Calculated properties

[r2SCAN] β-Ga₂O₃:Zr (C2/m) with [Zr] = 1.6×10²¹ cm⁻³ (4.17% of the Ga sites), periodic array of neutral dopants, site beside 6 O, at the undoped r2SCAN lattice, site symmetry m, no spin-orbit coupling (remark: the same calculation in HSE06 missed its lab check): ΔEBM (pristine host, rigid-band model, equal electron density) = 1.370 eV, m*e,opt of the undoped host in the RBA at matched carrier density = 0.485 mₑ, unscreened plasma energy of the undoped host in the rigid-band approximation at the same electron concentration = 2.12 eV
[HSE06 on r²SCAN geometries] F-43m InAs with [Te_As] = 1.1×10²¹ cm⁻³ (6.25% of As sites), periodic array of neutral dopants, at the undoped r2SCAN+rVV10 lattice, no spin-orbit coupling (remark: this method missed its lab check; the sampled k-points may miss some valleys): optical bandgap increase of the undoped host with as many excess electrons in a homogeneous neutralizing background = 1.578 eV, optical effective mass of the undoped host with the same number of electrons added in a jellium background = 0.248 mₑ, intraband plasma frequency of the pure host at equal electron doping with a homogeneous neutralizing background = 2.49 eV
[r2SCAN] Ge (Fd-3m) substitutionally doped with 1.4×10²¹ cm⁻³ B (3.12 at.%), periodic array of neutral dopants, at the undoped r2SCAN lattice, no spin-orbit coupling, conduction band edge taken at L (remark: the same calculation in HSE06 missed its lab check): optical band gap widening of the undoped host with the same number of holes in the rigid-band model = 0.923 eV, conductivity effective mass of the undoped host with the same number of holes in the rigid-band model = 0.316 mₑ, unscreened plasma frequency ħω_p (rigid-band model of the undoped host, same hole density) = 2.44 eV
[HSE06 on r²SCAN geometries] F-43m InP with [Mg_In] = 1.2×10²¹ cm⁻³ (6.25% of In sites), periodic array of neutral dopants, at the undoped r2SCAN+rVV10 lattice, no spin-orbit coupling (remark: this method missed its lab check): absorption-edge blueshift = 0.607 eV, free-hole optical mass m_opt = 0.548 mₑ, ħω_p = 1.76 eV
[r2SCAN] GaN (P63mc) with Se on 2.08% of the N sites (9.2×10²⁰ cm⁻³), periodic array of neutral dopants, at the undoped r2SCAN lattice, no spin-orbit coupling (remark: the same calculation in HSE06 missed its lab check): ΔEBM (pristine host, rigid-band model, equal electron density) = 1.330 eV, m*e,opt of the undoped host in the RBA at matched carrier density = 0.420 mₑ, unscreened plasma energy of the undoped host in the rigid-band approximation at the same electron concentration = 1.73 eV
[r2SCAN] Ga-doped Ge (Fd-3m, 8.1×10²⁰ cm⁻³, 1.85 at.% substitutional Ga), periodic array of neutral dopants, at the undoped r2SCAN lattice, no spin-orbit coupling, conduction band edge taken at L (remark: the same calculation in HSE06 missed its lab check): absorption-edge blueshift for the pristine host with as many holes and a uniform compensating background = 0.685 eV, optical effective mass m*_opt of the dopant-free host with as many holes and a uniform neutralizing background = 0.294 mₑ, unscreened plasma frequency ħω_p (undoped host, same hole density, compensating jellium) = 1.95 eV
[LAK on r²SCAN geometries] InAs (F-43m) with Cd on 6.25% of the In sites (1.1×10²¹ cm⁻³), periodic array of neutral dopants, at the undoped r2SCAN+rVV10 lattice, no spin-orbit coupling (remark: the same calculation in HSE06 missed its lab check): absorption-edge blueshift = 0.511 eV, free-hole optical mass m_opt = 0.520 mₑ, ħω_p = 1.72 eV
[r2SCAN] Hf-doped ZnO (P63mc, 2.08% of Zn sites substituted, 8.8×10²⁰ cm⁻³), periodic array of neutral dopants, at the undoped r2SCAN lattice, no spin-orbit coupling (remark: the same calculation in HSE06 missed its lab check): ΔEBM (pristine host, rigid-band model, equal electron density) = 1.648 eV, m*e,opt of the undoped host in the RBA at matched carrier density = 0.523 mₑ, unscreened plasma energy of the undoped host in the rigid-band approximation at the same electron concentration = 2.16 eV